Calculated properties

According to vdW-DF-cx, monoclinic Mg2Zn3CdO6 (Cm) (-1.5% uniaxial strain along [010]) has a theoretical minimum vertical band gap of 1.249 eV.
At the GGA-PBEsol level, tetragonal LaTaO4 (P-4m2) (on the lattice of YTaO4) shows a theoretical minimum vertical band gap of 1.634 eV.
At the HSE06 hybrid DFT level, ScTaO4 (Cmmm) (on the lattice of AlTaO4) shows a theoretical minimum vertical band gap of 4.227 eV.
At the mBJ level, orthorhombic YScAlN3 (Amm2) (at 4 GPa) shows a theoretical minimum vertical band gap of 1.317 eV.
At the HSE06@PBE level, a freestanding sheet of BiSbS3 shows a theoretical minimum vertical band gap of 2.287 eV.
At the AM05 level, rhombohedral ordered In0.5Al0.5P0.5As0.5 (R3m) (-1% biaxial strain in the (0001) plane) shows a theoretical minimum vertical band gap of 0.751 eV.
According to HSE06@PBE, rhombohedral ordered ZnSn0.5Ge0.5O3 (R3) (-4.5% biaxial strain in the (0001) plane) has a theoretical minimum vertical band gap of 3.099 eV.
At the PBE+D3(BJ) level, monoclinic Be2MgZn2O5 (Cm) (+3% biaxial strain in the (001) plane) shows a theoretical minimum vertical band gap of 2.454 eV.